{"compound": "hydroxylated (1̄11) surface of monoclinic HfO₂ with 2.3 terminal OH/nm² and 2.3 bridging OH/nm²", "system": "band of the bend of OH bonded to two Hf (the lower in wavenumber of 2 such; one mode per cell) at the reacting site before the step O-H* + AlMe3 → O-AlMe2* + CH4, 1.3 nm² supercell", "method": "rev-vdW-DF2", "remark": "such values missed their lab check in r2SCAN+rVV10", "harmonic vibrational frequency [cm⁻¹]": 947}
{"compound": "bixbyite yttrium oxide", "system": "N incorporated on the O sublattice complexed with Ge incorporated on the Y sublattice, charge +3, C1 symmetry, local vibrational mode: the 2nd highest of 2, mainly a stretch of Ge-N", "method": "RPBE at r2SCAN's lattice", "remark": "its lab check passed, but had no case like this; may lie within the host's longitudinal optical band", "harmonic frequency [cm⁻¹]": 618}
{"compound": "(101) surface of α-cristobalite SiO₂ with 4.9 Q³ silanols/nm²", "system": "band of the C-C stretch of CH bonded to two C and Ru (the lower in wavenumber of 2 such; one mode per cell) at the reacting site before the step O-Ru(C5H5)* + HCOOH → O-Ru(O2CH)* + CpH (earlier: RuCp2 binds at O-H and loses Cp as CpH), 1.6 nm² supercell", "method": "DFT-PBEsol", "remark": "such values missed their lab check in r2SCAN+rVV10", "harmonic vibrational frequency [cm⁻¹]": 1106}
{"compound": "2×1-reconstructed (100) face of silicon with one hydrogen atom chemisorbed on every dimer atom", "system": "band of the umbrella of CH3 bonded to Si (3 modes per cell) at the reacting site after the step Si-H* + SiMe3(NMe2) → Si-SiMe3* + HNMe2, 1.2 nm² supercell", "method": "r2SCAN+rVV10", "remark": "the product may have lower forms", "harmonic wavenumber for polarization perpendicular to the surface [cm⁻¹]": 1259, "ν̃_harm for in-plane polarised light [cm⁻¹]": 1254}
{"compound": "O/W(110) (2×1), 0.5 ML in threefold hollow sites", "system": "band of the C-H stretch of CH3 bonded to N (mixed with the symmetric C-H stretch of CH3 bonded to Si; the higher in wavenumber of 2 such; one mode per cell) at the reacting site after the step SiMe3(NMe2) → SiMe3* + NMe2*, 1.1 nm² supercell", "method": "rev-vdW-DF2", "remark": "such values missed their lab check in r2SCAN+rVV10; the product may have lower forms", "harmonic vibrational frequency [cm⁻¹]": 2914}
{"compound": "bixbyite In2O3", "space_group": "Ia-3", "system": "Al on In's site next to N on O's site, charge +2, C1 symmetry, local vibrational mode: the 3rd highest of 3 found about its light atoms, in a phonon gap", "method": "HSE06 at r2SCAN's lattice", "remark": "its lab check passed, but had no case like this", "harmonic frequency [cm⁻¹]": 279}
{"compound": "clean ZnO(101̄0) (wurtzite)", "system": "band of the symmetric Hf-O stretch of O bonded to Hf and three Zn (mixed with the Zn-O stretch of O bonded to Hf and three Zn; one mode per cell) at the reacting site after the step HfCl4 → HfCl3* + Cl*, 1.3 nm² supercell", "method": "r2SCAN+rVV10", "remark": "such values missed their lab check in r2SCAN+rVV10; the product may have lower forms", "harmonic vibrational frequency [cm⁻¹]": 632}
{"compound": "gallium nitride", "system": "Cd incorporated on the Ga sublattice complexed with B incorporated on the Ga sublattice, charge -1, C1 symmetry, local vibrational mode: the 2nd highest of 7", "method": "RPBE at r2SCAN's lattice", "remark": "may lie within the host's longitudinal optical band", "harmonic frequency [cm⁻¹]": 756}